DFT results

HSE06//r²SCAN+rVV10 run on HF-adsorbed α-cristobalite SiO2(101) (3.7 molecules/nm² on a surface already bearing 4.9 F/nm²), 1.63 nm² cell (remark: a rebuilt layer, which a real surface needn't reach) finished: highest occupied level of the slab's upper half (relative to vacuum) = -10.23 eV, lowest unoccupied level of the slab's upper half (relative to vacuum) = -2.24 eV
LAK on r²SCAN geometries run on amorphous In-Ga-Zn-O (In:Ga:Zn = 4:1:1), O atom (bonded to 2 In and 1 Ga; 2.28 Å from the defect) at an O vacancy (charge +2; the missing O was bonded to 2 In, 1 Ga and 1 Zn; nearest metals Ga at 2.3 Å, In at 2.3 Å, In at 2.5 Å, Zn at 2.7 Å and In at 3.6 Å) (remark: such values missed their lab check; a learned potential made the glass; includes a lasting rearrangement of the glass) finished: quadrupole coupling C_Q of ¹⁷O = 6.05 MHz
CCSD(T)//PBE0-D3(BJ) run on gas-phase reaction BH2N(CH3)2 → BN(CH3)2 + H2 (remark: the same calculation in ωB97M-V missed its lab check on main-group barriers) finished: activation enthalpy at 298 K (one step) = 377.9 kJ/mol
r2SCAN meta-GGA run on amorphous In-Ga-Zn oxide (In:Ga:Zn = 5:1:3), H atom (neighbours In at 1.85 Å (which has 5 O), Zn at 1.90 Å (4 O); nearest O at 2.62 and 2.69 Å) at an O vacancy holding one H (charge -1; as H on metal; the missing O was bonded to 3 In and 1 Zn; nearest metals In at 1.7 Å, Zn at 2.1 Å, In at 2.5 Å, In at 2.6 Å and In at 3.4 Å) (remark: such values missed their lab check, which had only other elements; a learned potential made the glass; it may ionize in a larger cell; metals trap two of the electrons, and in HSE06 such forms are almost never as stable as charge +1) finished: quadrupole coupling C_Q of ²H = 0.035 MHz, field-gradient asymmetry η = 0.65
r²SCAN-D4/SMD//B3LYP-D4 run on hydrolytic Si–N scission mediated by aqueous H3PO4 in a Si(NH2)2(OH)-NH2 cluster representing silicon nitride, 3 further explicit waters, etchant at 1 mol/L, associative path (remark: this method missed its lab check; in ωB97M-V/SMD it lies below a neighboring minimum, so is no barrier from that side) finished: Gibbs energy of the second transition state relative to the separated reactants (2 H transfers, 25 °C) = -31.9 kJ/mol
PBE0-D3(BJ)//ωB97X-D3(BJ) run on gas-phase electron-impact dissociative ionization e + Mo(CO)2(NH3) → Mo(CO)(NH3)⁺ + CO + 2e (remark: not checked against measurements; a ground state's spin is unsure) finished: thermochemical threshold energy at 0 K = 7.45 eV
rev-vdW-DF2//r²SCAN+rVV10 run on H-covered 4H-SiC(000-1) with bilayer steps, apart from the reacting sites, reaction SiH3CH3(g) → SiH2CH3* + H* (dissociative adsorption; SiH2CH3 goes to the C atom and H to the Si atom) at an atom of a step's edge and a top atom bonded to it (bare Si and bare C), 2.62 nm² cell (remark: r2SCAN+rVV10 missed its lab check on barriers) finished: activation barrier (from the adsorbed state) = 0.26 eV, transition-state energy (relative to the separated reactants) = -0.20 eV, reverse barrier = 2.80 eV, overall barrier (largest rise from any state to a later one) = 0.26 eV
LC-ωPBE-D3(BJ)/SMD//B3LYP-D4 run on HF2⁻-induced splitting of GeH(GeH3)2-SiH3 (SiGe model cluster) at its Ge–Si bond under aqueous conditions, 3 further explicit waters, etchant at 1 mol/L, direct path with no adduct (remark: this method missed its lab check; ωB97M-V's barriers for Ge and SiGe are far above those from measured etch rates) finished: Gibbs energy barrier at 25 °C (largest rise from the reactants or any minimum reached first) = 194.8 kJ/mol, log10 of the Eyring rate per bond in s⁻¹ (25 °C, 1 mol/L of etchant) = -21.3
rev-vdW-DF2 run on Mo adatom on a free-standing 1H-NbS2 monolayer containing a single top-layer S vacancy (remark: not checked against measurements) finished: barrier to pass through the sheet from its deepest site = 1.86 eV
ωB97M-V//ωB97X-D3(BJ) run on gas-phase dissociation La(OMe)3⁺ → La(OMe)2⁺ + OCH3 (remark: not checked against measurements) finished: dissociation energy at 0 K = 1.10 eV
r²SCAN+rVV10 run on zinc-blende ZnTe, Ge substituting for Te (remark: this charge state isn't settled) finished: Bader charge of the Ge atom (defect charge 0) = -0.32 e
HSE06 hybrid DFT run on nitrogen-on-oxygen substitutional defect in Ga2O3 (amorphous), at an O site originally bonded to Ga at 1.79 Å, Ga at 1.86 Å, Ga at 1.98 Å (remark: a learned potential made the glass; not checked against measurements, and a related check on crystals missed; a single hole may be bound too weakly; one site in one model) finished: transition level below conduction band (+1/0) = 2.25 eV, transition level below conduction band (0/-1) = 1.33 eV, transition level above valence band (+1/0) = 1.18 eV, transition level above valence band (0/-1) = 2.11 eV
CCSD(T)//ωB97X-D3(BJ) run on gas-phase dissociative ionization e⁻ + AlMe2(NH2) → AlMe(NH2)⁺ + CH3 + 2 e⁻ (remark: not checked against measurements) finished: thermochemical threshold energy at 0 K = 9.99 eV
ωB97M-V//ωB97X-D3(BJ) run on gaseous Ge(OH), name: hydroxogermanium (remark: not checked against measurements) finished: vertical ionization energy = 7.05 eV, adiabatic ionization energy = 6.77 eV, vertical electron affinity = 0.41 eV, adiabatic electron affinity = 0.53 eV, anion vertical detachment energy = 0.64 eV
LC-ωPBE-D3(BJ)/SMD//B3LYP-D4 run on Si–Br bond cleavage by F⁻ in Si(SiH3)3–Br (a cluster model of halogen-etched silicon) in aqueous solution, 3 further explicit waters, etchant at 1 mol/L, associative path (remark: this method missed its lab check; rough, as its top isn't a saddle) finished: Gibbs energy barrier at 25 °C (largest rise from the reactants or any minimum reached first) = 55.0 kJ/mol, log10 of the Eyring rate per bond in s⁻¹ (25 °C, 1 mol/L of etchant) = 3.2
r²SCAN+rVV10 run on a free-standing (111) film of 5 cation layers cut from polar orthorhombic (Pca21) Hf0.5Zr0.5O2, polar axis c, Hf and Zr in alternate planes, with 1 HF taken up on each face per 45 Å² cell (remark: not checked against measurements) finished: mean bond length of O bound to 4 cations (at the polarization's negative face) = 2.19 Å, mean Bader charge of O bound to 4 cations (at the polarization's negative face) = -1.33 e, mean bond length of OH bound to 2 cations (at the polarization's negative face) = 2.16 Å, mean Bader charge of OH bound to 2 cations (at the polarization's negative face) = -0.67 e
r2SCAN meta-GGA run on C interstitial near the SiO2/4H-SiC(11-20) interface, 0.9 Å into the amorphous SiO2 from interface 1, bonded to 1 C + 2 Si at charge +2, bonded to 1 C + 2 Si at charge -2 (remark: one site in one model; includes a wider rearrangement of the stack; its depth differs with its charge; the same calculation in HSE06 missed its lab check) finished: effective correlation energy U (charge +1) = 0.87 eV
scalar-relativistic Hartree-Fock run on two-atom system of uncharged As and W in free space, lowest electronic state found, head-on collision, by centre-of-mass energy (remark: not checked against measurements) finished: distance of closest approach (at 1000 eV) = 0.669 Å, distance of closest approach (at 3000 eV) = 0.4945 Å
rev-vdW-DF2 run on pyridine adsorbed on bare cubic TaN(100), distorted, coverage 0.65 per nm², intact (remark: the same calculation in r2SCAN+rVV10 missed its lab check; the thin slab distorts; the surface is metastable, as it has a lower form) finished: adsorption energy (negative if bound) = -2.25 eV
HISS run on diamond-cubic Ge (Fd-3m), Fe on Ge's site, net spin 5 μB at charge -1 and 4 μB at charge -2 (remark: such barriers missed their lab check, and real ones can be far lower) finished: classical capture barrier from the configuration-coordinate curves (hole capture at charge -2) = 1.29 eV, Marcus capture barrier (hole capture at charge -2) = 1.32 eV
r²SCAN on r²SCAN+rVV10 geometries run on OH-terminated amorphous Al2O3 (7.2 OH nm⁻²), C atom (bonded to 3 H and C; one of 2 alike) of intact adsorbed iPrOH, coverage 0.90 per nm² (remark: one small patch, and a learned potential made the glass; the surface is metastable, as it has a lower form) finished: Bader charge of C (ground state) = -0.01 e, Bader charge of C (with the core hole, counting its charge) = -1.12 e, adsorbate's gain of Bader electrons with the core hole (which overstates the charge transfer) = 0.07, range of the initial-state C 1s shifts over the like atoms (highest less lowest) = 0.27 eV
rev-vdW-DF2 run on S_Se in free-standing monolayer 2H-MoSe2 (remark: a lower bound, as the guest's own compounds aren't counted; not checked against measurements) finished: formation energy when neutral (Mo-rich, with S from α-S) = -1.34 eV, formation energy when neutral (Se-rich, with S from α-S) = -0.42 eV
r2SCAN meta-GGA run on amorphous indium zinc oxide with an atomic In:Zn ratio of 1:3, O atom (bonded to 3 In and 1 Zn; 3.10 Å from the defect) at an O vacancy holding two H (charge +2; as one H on metal and a hydroxyl; the missing O was bonded to 1 In and 3 Zn; nearest metals Zn at 1.9 Å, Zn at 1.9 Å, In at 2.4 Å, Zn at 2.5 Å and Zn at 3.0 Å) (remark: such values missed their lab check; a learned potential made the glass) finished: quadrupole coupling C_Q of ¹⁷O = -2.33 MHz, field-gradient asymmetry η = 0.32
r2SCAN meta-GGA run on wurtzite AlN with O on 6.25% of the anion sites and compensating vacancies on 2.08% of the cation sites, (0001) film at -2% biaxial strain, Al47N45O3 cell, single domain (remark: the same calculation in r2SCAN+rVV10 missed its lab check) finished: piezoelectric constant d33,f of a clamped film (along its normal) = 2.62 pm/V